DFT results

| Compound | Symmetry | Method | Remark | Energy of mixing from GaSb and AlSb in the F-43m structure [meV/atom] |
|---|---|---|---|---|
| Al<sub>3</sub>GaSb<sub>4</sub> | P-43m | PBE0 | doubtful: it includes the strain energy of another functional's geometry | 1.908 |